Calculations on Magnéli phase V5O9(10-2) (P-1) with r²SCAN+U+rVV10 yield an E_surf of 1.1 J/m^2.